First-principles data

r2SCAN+rVV10 run on monoclinic LaPaN2Se (space group P2/m) finished: atomic volume = 19.4 Å³ per atom
HSE06 run on matlockite-type lead fluoroiodide finished: theoretical minimum direct band gap = 3.19 eV, mass per unit volume = 6.70 g cm⁻³, energy relative to competing phases = 12 meV/atom
r2SCAN+rVV10 run on orthorhombic GeBrF (space group Pnma) finished: mass per unit volume = 4.13 g cm⁻³, energy relative to competing phases = 55 meV/atom, atomization energy per atom = 3.48 eV/atom
r²SCAN run on monoclinic LiCaMgSiN3 (space group C2/m) finished: static dielectric constant κ = 13.6
at 1064 nm, r2SCAN carried to HSE06's gap by Miller's rule run on CaPbTi2O6 (space group Pmm2), wavelength: 1064 finished: d_eff (1064 nm, best phase-matching direction) = 11.32 pm/V, NLO FOM d²/n³ (phase-matched, 1064 nm) = 12.72 pm²/V², orientationally averaged second-order non-linear coefficient d for a 1064 nm pump = 10.65 pm/V, max. d_SHG (all polarizations parallel, λ = 1064 nm) = 13.32 pm/V
HSE06+D3 run on monoclinic Zn(NH3)I (space group C2/m) finished: atomic volume = 17.6 Å³ per atom
r2SCAN, Reuss's bound at 300 K run on cubic WTcSb (space group F-43m) finished: r2SCAN Reuss-averaged bulk modulus at 300 K = 199 GPa
r²SCAN run on triclinic Y2Zr3O9 (space group P1) finished: atomization energy per atom = 7.43 eV/atom
r2SCAN+rVV10 run on BiCl2F (space group Pnma) finished: mass per unit volume = 5.60 g cm⁻³, energy relative to competing phases = 18 meV/atom, atomization energy per atom = 3.20 eV/atom
r2SCAN, of the electrons alone, at long wavelengths run on rhombohedral RbBiTi2O6 (space group R3m) finished: n = 2.380, birefringence magnitude = 0.301
r2SCAN with spin-orbit coupling run on rhombohedral Cu3NbTeSe3 (space group R3m) finished: uniaxial spin fraction at the CB edge (r2SCAN) = 70 %, overall proportion of CBM spin polarization along one axis from r2SCAN = 45 %, valley splitting at the valence band maximum (r2SCAN) = 0.000 meV
r²SCAN run on trigonal ThMg2C2 (space group P-3m1) finished: ion-clamped dielectric constant (r²SCAN) = 12.87
PET-OMat, anharmonic (SCPH), static frequency at 300 K, on a structure that the potential relaxed and DFT didn't run on hexagonal AgPrBr4 (space group P-6), temperature: 300 finished: static frequency of the lowest Γ-point optical phonon at 300 K from SCPH with a machine-learned potential = 10 cm^-1
r2SCAN+D4 run on rhombohedral CdCl2 (cadmium chloride) (space group R-3m) finished: enthalpy of formation = -1.42 eV/atom; vs experimental value: formation enthalpy -391.5 kJ/mol (C19, 298.15 K)
r²SCAN run on hexagonal PbNbS2 (space group P-6m2) finished: α²F-weighted log-average phonon energy from r2SCAN = 13.6 meV, λ⟨ω²⟩ (r2SCAN) = 168 meV²
r2SCAN+rVV10 run on rhombohedral BaSn(BO3)2 (space group R-3) finished: pressure dependence of the mean index of refraction d⟨n⟩/dP = 1.99 10⁻³ per GPa, largest stress-optical coefficient = 7.7 per TPa, max. AOFM for longitudinal acoustic waves = 0.71 10⁻¹⁵ s³/kg, largest Brillouin scattering figure of merit n⁷p²/ρv = 32.3 10⁻⁹ m² s/kg
r²SCAN run on monoclinic Zr7Ga (space group C2/c) finished: mass per unit volume = 6.64 g cm⁻³, energy relative to competing phases = 81 meV/atom, atomization energy per atom = 5.45 eV/atom, electronic density of states at the Fermi level N(E_F) = 0.98 per eV per atom
G₀W₀@r2SCAN (with r2SCAN's spin-orbit coupling added) run on orthorhombic BiSI (bismuth sulfoiodide) (space group Pmmn) finished: minimum vertical band gap from one-shot GW with spin-orbit coupling = 1.74 eV, theoretical G₀W₀+SOC gap difference E_g(direct) − E_g(fundamental) = 0.08 eV
HSE06 with spin-orbit coupling run on CsHgBi (space group P63/mmc) finished: energy gap E_g from HSE06 with spin-orbit interaction = 0.90 eV, HSE06 topologically non-trivial gap = 0.90 eV
PBEsol, for the best-conducting or the mean polarisation run on cubic niobium carbide, wavelength: 633, thickness: 10 (remark: above a zero of ε1 at 1.98 eV that is too damped to count) finished: lowest plasmon energy for the most conductive or the average polarisation = 17.32 eV
a calculation of effective masses (r2SCAN on HSE06's structure, without spin-orbit coupling) run on cubic Ba3PbS4 (space group Pm-3m) finished: smallest principal effective mass of holes = 0.318 m0, effective hole mass m_h* along the direction of largest mass = 0.318 m0, energy separation to the next band at the valence band maximum = 0.81 eV
r²SCAN run on trigonal RbZr2Pd2As3 (space group P-3m1) finished: enthalpy of formation = -0.87 eV/atom
HSE06 run on WI4F2 (space group I4/m) finished: theoretical bandgap = 0.00 eV
optB86b-vdW run on hexagonal WMoTe4 (space group P-6m2) finished: mass per unit volume = 8.62 g cm⁻³, energy relative to competing phases = 13 meV/atom